Simulation summary

At the PET-MAD-S 1.6 (machine-learned potential) level, a nanosheet of Sb₂SeTe₂ (space group R3m) (1 layer) (remark: doubtful: it includes the strain energy of another functional's geometry) shows a formation energy of -0.1 eV per atom.